formula; symmetry; system; method; lowest optical phonon frequency at Γ (imaginary shown as negative) [1/cm]
ZrSiTe (zirconium silicon telluride); P4/nmm; -; rev-vdW-DF2; 75.57
Al2AsSb; P3m1; -; PBE; 56.30
PbZrO3 (lead zirconium oxide); Amm2; (100)-plane biaxial strain: +3%; PET-MAD-S 1.6 (machine-learned potential); -57.08
Ga4N3Sb; Amm2; -; PBEsol; 59.20